1. CdCu2GeSe2Te2 [P1]: hybrid DFT (HSE06) volume per atom 26.0 A^3/atom